Calculated properties

| Crystal | Space group | System | Theory | Remark | Result | observed |
|---|---|---|---|---|---|---|
| Pd2InMg | Fm-3m | - | DFT-r2SCAN | - | E_f -0.70 eV atom⁻¹ | - |
| gamma′-Ni3Ti | - | - | TPSS | - | E_f -0.47 eV atom⁻¹ | Ni3Ti (hexagonal, P63/mmc): formation enthalpy -139.3 kJ/mol, or -0.3609 eV/atom (298 K) |
| hexagonal CaSiZn | P63/mmc | - | DFT-HSE06 | - | calculated Eg 0.00 eV | - |
| tetragonal Ge3Pb | P-4m2 | - | RPA@r²SCAN | - | E_f 0.24 eV atom⁻¹ | - |
| NaCl-type indium(II) telluride | - | uniaxial strain ∥ [111]: -3% | DFT-r2SCAN | - | density of states within about 0.2 eV of the Fermi energy 0.470 states/eV per atom; ⟨vF⟩ 9.548 10⁵ m/s; energy relative to the unstrained structure 3.601 meV per atom; longitudinal stress in uniaxial tension (+) or compression (−) -1.219 GPa | - |
| BaCaIn2Al2Te8 | P422 | - | DFT-PBEsol | - | directionally averaged hole effective mass (harmonic mean) 0.566 mₑ; Voigt–Reuss–Hill shear modulus 14.58 GPa; E_VRH 36.69 GPa; highest zone-center phonon frequency of the computed cell 315.2 cm⁻¹; ΔE_mix vs. P4/nbm BaInAlTe4 and P4/nbm CaInAlTe4 1.950 meV per atom; Voigt-Reuss-Hill Poisson ratio ν_VRH 0.258 | - |
| tetragonal Al7AuBa2 | P-4m2 | - | OFR2 | - | density of states within about 0.2 eV of the Fermi energy 0.351 states/eV per atom | - |
| MgZnO2 | Pmmn | - | vdW-DF-C09 | doubtful: it includes the strain energy of another functional's geometry | E_f -2.29 eV atom⁻¹ | - |